Q: What does HSE06 give for the (001) face of MgS$_2$ [Pa$\bar{3}$, cubic] (12.1 Å film)?
A: The calculated band gap is 3.56 eV.

Task: estimate the HSE06 result for the (11-20) surface of Cr2GaC [R-3m] (7.1 Å film).
Answer: calculated band gap 0.00 eV
When bulk Cr2GaC (Cr2AlC type, P63/mmc) is measured, the band gap is 0 eV (a metal, no gap).

Task: estimate the HISS result for WCuAl [P3$_1$12, trigonal].
Answer: calculated band gap 0.00 eV

Q: What does HSE06 give for Ru$_6$TaMo$_5$Ni$_4$ [Fmm2, orthorhombic]?
A: The calculated band gap is 0.00 eV.

Task: estimate the MS1 result for the (010) face of ordered AgTe$_{0.5}$SSe$_{0.5}$ [Cmc2$_1$, orthorhombic] (8.4 Å film).
Answer: calculated band gap 1.59 eV

Q: What does HSE06 give for the (101) face of ZrPd$_2$Zn$_2$ [P4/mbm, tetragonal] (10.6 Å film)?
A: The calculated band gap is 0.00 eV.

Task: estimate the HSE06 result for a (110) film of BaCa2Mg (about 12 Å thick (on the ordered crystal's own axes)).
Answer: calculated band gap 0.00 eV

Task: estimate the HSE06 result for the (001) face of Ag$_2$TlAsS$_4$ [I222, orthorhombic] (12.1 Å film).
Answer: calculated band gap 2.28 eV

Q: What does HSE06 give for chalcopyrite-type zinc silicon phosphide?
A: The calculated band gap is 2.00 eV.
Experiment gives it a band gap of 2.1 eV (chalcopyrite).

Q: What does LDA give for a (10-10) film of MgSc2SnO6 (about 9 Å thick (on the ordered crystal's own axes))?
A: The calculated band gap is 1.19 eV.

Task: estimate the HSEsol result for calcium hafnate (CaHfO$_3$) [R$\bar{3}$, rhombohedral].
Answer: calculated band gap 6.56 eV

Q: What does HSE06 give for ordered YAl$_{0.75}$Ga$_{0.25}$O$_3$ [P$\bar{1}$, triclinic]?
A: The calculated band gap is 7.41 eV.

Task: estimate the r²SCAN result for the (110) surface of NbCr [Pm-3m] (8.7 Å film).
Answer: calculated band gap 0.00 eV

Task: estimate the SG4 result for the (010) face of Cs$_2$BeO$_2$ [C2/m, monoclinic] (5.9 Å film).
Answer: calculated band gap 1.77 eV

Q: What does HSE03+SOC give for the (100) face of nickel bismuthide (NiBi) [Cmcm, orthorhombic] (9.2 Å film)?
A: The calculated band gap is 0.00 eV.
Experiment gives bulk NiBi (B8_1, P63/mmc) a band gap of 0 eV (a metal, no gap).

Q: What does r²SCAN give for a slab model of the (100) surface of CaPd$_4$In$_2$ (about 12 Å thick (on the ordered crystal's own axes))?
A: The calculated band gap is 0.00 eV.

Q: What does HISS give for Ru2Cu3Pt5Al4 [Amm2]?
A: The calculated band gap is 0.00 eV.

Task: estimate the HSE06 result for the (10$\bar{1}$0) face of Zr$_3$FeAl$_3$Si$_2$ [P$\bar{6}$2m, hexagonal] (11.4 Å film).
Answer: calculated band gap 0.00 eV

Task: estimate the HISS+SOC result for the (11$\bar{2}$0) face of iridium trifluoride (IrF$_3$) [R$\bar{3}$c, rhombohedral] (4.9 Å film).
Answer: calculated band gap 3.34 eV

Task: estimate the MS0 result for the (100) face of uranium oxyselenide (UOSe) [P4/nmm, tetragonal] (7.6 Å film) (remark: doubtful).
Answer: calculated band gap 0.00 eV

Task: estimate the HSE06 result for the (110) surface of Y4ZnAl3 [P4/mmm] (5.0 Å film).
Answer: calculated band gap 0.00 eV

Q: What does HSE06 give for BaRh2Sb [R-3m]?
A: The calculated band gap is 0.00 eV.

Q: What does MS-PBEl give for the (100) face of LaPdZnGe$_2$ [I$\bar{4}$m2, tetragonal] (4.2 Å film)?
A: The calculated band gap is 0.00 eV.

Task: estimate the HISS result for the (001) face of LaZr$_2$Sn [Cmcm, orthorhombic] (8.8 Å film).
Answer: calculated band gap 0.00 eV